Computed values

r2SCAN+rVV10 run on monoclinic Sb₄As₃Se [Pm, No. 6] finished: volume = 25.7 Å³ per atom
r2SCAN meta-GGA run on MoTc2C2 [P63/mmc], (10-15) surface finished: work function = 4.45 eV
r2SCAN meta-GGA run on tetragonal cadmium peroxide [P4₂/mnm, No. 136] finished: electronic permittivity behind the polarons = 4.16
HSE06 hybrid DFT run on hexagonal Re₃Ru₂OsB₉ [P6̄2m, No. 189] finished: theoretical band gap = 0.00 eV
r2SCAN, from the optical spectrum run on tetragonal LiMgGa₂ [P4₂/mnm, No. 136] finished: plasma energy of the free electrons = 5.75 eV
r2SCAN, for the best-conducting or the mean polarisation run on rutile rhenium(IV) oxide finished: energy of the lowest plasmon for the best-conducting or the mean polarisation = 3.63 eV
r2SCAN meta-GGA run on AgThNTe [P4/nmm] finished: density = 9.01 g/cm³, energy above competing phases = -3 meV/atom, cohesive energy = 5.31 eV/atom
strained cells' levels (r2SCAN, without spin-orbit coupling) run on triclinic LiMoO₂ [P1̄, No. 2] finished: electrons' deformation potential = 2.6 eV
r2SCAN+rVV10 run on (110) cubic Sn₄Bi₃ surface [I4̄3d, No. 220] finished: work function = 4.22 eV
HSE06 hybrid DFT run on InNbO2F2 [Pca21] finished: theoretical band gap = 3.11 eV
HSE06 hybrid DFT run on ScGa3N4 [P63mc] finished: magnetic moment = 0.00 μB per atom
r2SCAN meta-GGA run on (110) cubic Ti₄Fe₅Sb₄ surface [P4̄3m, No. 215] finished: surface energy = 1.46 J/m²